DFT results

With r2SCAN meta-GGA, we obtain for tetragonal LaNiCuSn2 (#129) a Ni–Sn nearest-neighbor distance of 2.53 Å, a Cu–Sn nearest-neighbor distance of 2.64 Å and a La–Sn nearest-neighbor distance of 3.36 Å.